Calculated properties

gaseous MnOF, name: fluorooxomanganese by ωB97M-V without VV10//ωB97X-D3(BJ) (remark: not checked against measurements; spin-contaminated) -> average static electronic dipole polarizability 4.53 Å3
gaseous LuCl, name: lutetium monochloride by ωB97M-V without VV10//ωB97X-D3(BJ) (remark: not checked against measurements) -> average static electronic dipole polarizability 15.6 Å3
gaseous ZrCpF, name: (cyclopentadienyl)fluorozirconium by ωB97M-V without VV10//ωB97X-D3(BJ) (remark: not checked against measurements) -> average static electronic dipole polarizability 16.5 Å3
gaseous IrO2F2, name: difluorodioxoiridium by ωB97M-V without VV10//ωB97X-D3(BJ) (remark: not checked against measurements) -> average static electronic dipole polarizability 6.76 Å3
gaseous V(NMe2), name: (dimethylamido)vanadium by ωB97M-V without VV10//ωB97X-D3(BJ) (remark: not checked against measurements) -> average static electronic dipole polarizability 18.0 Å3
gaseous Li(O2CH), name: (formato)lithium by ωB97M-V without VV10//ωB97X-D3(BJ) (remark: not checked against measurements) -> average static electronic dipole polarizability 3.95 Å3
gaseous MnO(OH), name: hydroxooxomanganese by ωB97M-V without VV10//ωB97X-D3(BJ) (remark: not checked against measurements; spin-contaminated) -> average static electronic dipole polarizability 5.63 Å3
gaseous GeCl2(PMe3), name: dichloro(trimethylphosphine)germanium by ωB97M-V without VV10//ωB97X-D3(BJ) (remark: not checked against measurements) -> average static electronic dipole polarizability 19.1 Å3
gaseous Co(CO)3, name: tricarbonylcobalt by ωB97M-V without VV10//ωB97X-D3(BJ) (remark: not checked against measurements) -> average static electronic dipole polarizability 11.6 Å3
gaseous AlCl2(NH2), name: amidodichloroaluminium by ωB97M-V without VV10//ωB97X-D3(BJ) (remark: not checked against measurements) -> average static electronic dipole polarizability 8.88 Å3
gaseous GaMe(iBu), name: isobutyl(methyl)gallium by ωB97M-V without VV10//ωB97X-D3(BJ) (remark: not checked against measurements) -> average static electronic dipole polarizability 15.4 Å3
gaseous GaF3, name: gallium trifluoride by ωB97M-V without VV10//ωB97X-D3(BJ) (remark: not checked against measurements) -> average static electronic dipole polarizability 3.65 Å3
gaseous BH(NH3), name: amminehydridoboron by ωB97M-V without VV10//ωB97X-D3(BJ) (remark: not checked against measurements; a ground state's spin is unsure) -> average static electronic dipole polarizability 7.30 Å3
gaseous YF2, name: yttrium difluoride by ωB97M-V without VV10//ωB97X-D3(BJ) (remark: not checked against measurements) -> average static electronic dipole polarizability 14.4 Å3
gaseous Ru(NH2)3, name: triamidoruthenium by ωB97M-V without VV10//ωB97X-D3(BJ) (remark: not checked against measurements) -> average static electronic dipole polarizability 10.5 Å3
gaseous IrCp(CO)(CNMe), name: carbonyl(cyclopentadienyl)(methyl isocyanide)iridium by ωB97M-V without VV10//ωB97X-D3(BJ) (remark: not checked against measurements) -> average static electronic dipole polarizability 21.1 Å3
gaseous HfF2(OH), name: difluoro(hydroxo)hafnium by ωB97M-V without VV10//ωB97X-D3(BJ) (remark: not checked against measurements) -> average static electronic dipole polarizability 7.67 Å3
gaseous SiMe3(NH2), name: aminotrimethylsilane by ωB97M-V without VV10//ωB97X-D3(BJ) (remark: not checked against measurements) -> average static electronic dipole polarizability 11.0 Å3
gaseous WCl3Br2, name: dibromotrichlorotungsten by ωB97M-V without VV10//ωB97X-D3(BJ) (remark: not checked against measurements) -> average static electronic dipole polarizability 20.5 Å3
gaseous SiBr, name: bromosilylidyne radical by ωB97M-V without VV10//ωB97X-D3(BJ) (remark: not checked against measurements) -> average static electronic dipole polarizability 8.49 Å3
gaseous NiF(OH), name: fluoro(hydroxo)nickel by ωB97M-V without VV10//ωB97X-D3(BJ) (remark: not checked against measurements) -> average static electronic dipole polarizability 4.35 Å3
gaseous SiMe(OH), name: hydroxo(methyl)silicon by ωB97M-V without VV10//ωB97X-D3(BJ) (remark: not checked against measurements) -> average static electronic dipole polarizability 7.65 Å3
gaseous GeMe3(OAc), name: (acetato)trimethylgermane by ωB97M-V without VV10//ωB97X-D3(BJ) (remark: not checked against measurements) -> average static electronic dipole polarizability 14.6 Å3
gaseous Se(iPr)Cl, name: chloro(isopropyl)selenium by ωB97M-V without VV10//ωB97X-D3(BJ) (remark: not checked against measurements) -> average static electronic dipole polarizability 12.0 Å3